Calculated properties

Calculations on Y$_{3}$AsS$_{2}$ (P$\bar{3}$m1) with r2SCAN+SOC yield a calculated band-gap energy of 0.0 eV.
With r²SCAN, we obtain for CaSnGe$_{3}$O$_{9}$ (C2) a m$_{e}$* of 0.36 mₑ.
Calculations on a (010) surface slab of Ti$_{3}$V$_{2}$C$_{5}$ (roughly 8 Å in thickness, outermost Ti sites occupied by Zr) with PBEsol yield an average nearest-neighbor distance ⟨d$_{NN}$⟩ of 2.043 angstrom, a thickness d from the bottommost to the topmost atom of 6.634 angstrom and a d$_{NN}$ between a substituted site and the rest of the film of 2.092 angstrom.
With HSE06, we obtain for $\mathrm{Rh_{Se}}^{×}$ in NaRhSe$_{2}$ (R$\bar{3}$m) (periodic cell with 28 atoms) a calculated HOMO-LUMO gap of 1.547 eV, a net magnetic moment of the simulation cell (spin only) of 1 Bohr magnetons and a largest local magnetic moment (spin contribution) of 0.917 Bohr magnetons.
With r²SCAN, we obtain for ZrTaC$_{2}$ (Pmmn) an E$_{f}$ of -0.9 eV atom⁻¹.
With optB88-vdW, we obtain for $\mathrm{Y_{Mg}}^{×}$ in MgYCu$_{4}$ (F$\bar{4}$3m) (periodic cell with 24 atoms) an electronic DOS in a window of about ±0.4 eV centered on the Fermi energy of 0.550 states/eV per atom.
Calculations on a Pd$_{8}$SbSe$_{2}$(110) slab (C2/m) (7.7 Å slab) with HISS yield a calculated band-gap energy of 0.0 eV.
Calculations on a RhSn$_{2}$(101) slab (I4/mcm) (8.5 Å slab) with r²SCAN yield a surface energy σ of 0.8 J/m2.
Calculations on ordered In$_{0.2}$Ga$_{0.4}$Al$_{0.4}$P (I$\bar{4}$m2) with TM yield a calculated width of the largest electronic gap close to E$_{F}$ of 1.385 eV and a calculated HOMO-LUMO gap of 1.385 eV.
Calculations on a ScHfSn(100) slab (P4/nmm) (10.5 Å slab) with PBEsol yield a surface energy σ of 1.7 J/m2.
With SCAN+rVV10, we obtain for Nb$_{9}$SeS$_{8}$ (R3m) (pair in the close arrangement) (remark: doubtful: it includes the strain energy of another functional's geometry) a defect–defect interaction energy (negative if attractive) of -0.104 eV.
With r²SCAN, we obtain for Ca$_{2}$Zn$_{3}$In (Cm) an a of 10.72 angstrom, a b lattice parameter of 4.580 angstrom and a length of lattice vector c of 7.396 angstrom.
Calculations on PbCd$_{3}$SSe$_{3}$ (Pmm2) with AM05 (remark: doubtful: it includes the strain energy of another functional's geometry) yield an E$_{f}$ of -0.5 eV atom⁻¹.
Calculations on N substituting for P in TaP (I41md) (1 in 18) with r2SCAN+rVV10 yield a substitution energy of 1.1 eV.
Calculations on an atomically thin sheet of WSnS$_{2}$Te$_{2}$ (Cm) (3L) with r2SCAN+rVV10 yield an average nearest-neighbor distance ⟨d$_{NN}$⟩ of 2.549 angstrom, a thickness d from the bottommost to the topmost atom of 16.36 angstrom and an average layer-to-layer distance of 6.445 angstrom.
With PBEsol+D3(BJ), we obtain for CuAl$_{2}$AsSe$_{2}$ (I$\bar{4}$m2) a reciprocal of the direction-averaged inverse hole effective mass of 0.348 mₑ.
With PBEsol+U+D3(BJ), we obtain for $\mathrm{v_{Se}}^{×}$ in NpOSe (P4/nmm) (periodic cell with 24 atoms) (remark: doubtful) an electronic DOS in a window of about ±0.4 eV centered on the Fermi energy of 0.293 states/eV per atom and a spin polarisation near the Fermi level of 92.77 %.
Calculations on a neutral Te vacancy (site 2 of 3) in Sr2GeTe4 (Ama2) (28-atom cell, from the pure elements) with r²SCAN yield a defect formation energy of 1.7 eV.
With HSEsol, we obtain for a (100) surface slab of Ti$_{2}$Pt$_{2}$In (~7 Å thick, indexed on the ordered crystal's axes, outermost Pt replaced by Pd) a calculated band-gap energy of 0.0 eV.
With HSE06, we obtain for a Ca$_{4}$Ag$_{2}$Ga(10$\bar{1}$1) slab (R$\bar{3}$m) (4.4 Å slab) (remark: doubtful: it includes the strain energy of another functional's geometry) a surface energy σ of 0.6 J/m2.
Calculations on MgZn$_{2}$SSe$_{2}$ (P3m1) with HSE06 yield a cell volume per atom of 23 Å³ per atom.
With PBEsol, we obtain for the (110) surface of HfFe2Ge (Fm-3m) (16.7 Å film) a surface energy σ of 2.3 J/m2.
With DD-PBE0, we obtain for $\mathrm{Cu_{Si}}^{×}$ (site 1 of 2) in CuGaSi$_{2}$O$_{6}$ (R3) (periodic cell with 40 atoms) a calculated width of the largest electronic gap close to E$_{F}$ of 2.052 eV, a net magnetic moment of the simulation cell (spin only) of 3 Bohr magnetons and a largest local magnetic moment (spin contribution) of 0.662 Bohr magnetons.
With HSE12s, we obtain for $\mathrm{Cd_{Zr}}$ in ZrSi$_{2}$ (C2/c) (sublattice concentration 1/10) an electronic DOS in a window of about ±0.4 eV centered on the Fermi energy of 0.185 states/eV per atom.